{"formula": "formation of Ru(CH3C(O)CHC(CH2)O)(acac)* and H* from Ru(acac)2* on Ru(0001)", "case": "acac: acetylacetonate", "xc": "rev-vdW-DF2", "remark": "this method missed its lab check", "E_TS − E_IS, with the adsorbed reactant as initial state [eV]": 0.23}